First-principles data

When HfNb2Te6 (space group C2/m) is calculated with r2SCAN+rVV10, the density of states at the Fermi level with spin-orbit coupling is 0.28 per eV per atom. We ran r2SCAN+rVV10 on Sc4AsTe4 (space group C2/m) and found that its density of states at the Fermi level with spin-orbit coupling is 0.30 per eV per atom. When LaCuSb2 (space group P4/nmm) is calculated with r2SCAN+rVV10, the density of states at the Fermi level with spin-orbit coupling is 0.36 per eV per atom. When Bi₄As₃S (space group Pm, #6) is calculated with r2SCAN+rVV10, the density of states at the Fermi level with spin-orbit coupling is 0.34 per eV per atom.